the first intermediate in the aqueous cleavage of the Ge-Ge bond of Ge(GeH3)(OH)2-GeH3 (a cluster model of germanium) by HF with acetic acid, 3 further explicit waters, etchant at 1 mol/L, its parts already together, associative path; at this point: adduct by ωB97M-V/SMD//B3LYP-D4 -> Ge-Ge Wiberg bond order (bond to the leaving group) 0.94, intrinsic atomic orbital charge on the central Ge 0.92 e, intrinsic atomic orbital charge on the leaving Ge 0.28 e, Ge-F Wiberg bond order (new bond) 0.42